First-principles data

crystal & theory & shortest bond from adsorbate Br to surface Hf [Å] & shortest bond from adsorbate Si to surface Hf [Å] & shortest bond from adsorbate I to surface Hf [Å] & Br-Si bond length within the adsorbate [Å] & Si-I bond length within the adsorbate [Å] \\
\hline
SiBrI/HfSi(210) adsorption system (Si-terminated surface, crystal axes chosen so that b < c < a) & rev-vdW-DF2 & 2.76 & 2.59 & 2.97 & 2.47 & 2.70 \\